DFT results

tetragonal WPdNi$_{2}$ (I-4m2, no. 119)
functional: LDA
volume: 12.3 Å³/atom

SrCu2SiTe4 (I222)
functional: TASK
remark: doubtful: the gap is so narrow that the bands may be inverted
mean electron mass: 0.29 m_e